Calculated properties

Nb4C2SiGe (space group P-6m2), N substituting for C, 1 in 8 | r2SCAN | lattice constant a 3.247 Å | lattice constant c 12.37 Å | mean distance from the doped site to its 6 nearest neighbours 2.206 Å | change in volume per atom -0.139 %
(100) WCoPt2 surface (space group I4/mmm), 3.8 Å thick | PBEsol+DMFT | largest lasting moment of a d shell in the paramagnet 1.675 μB | largest instantaneous moment of a d shell 1.905 μB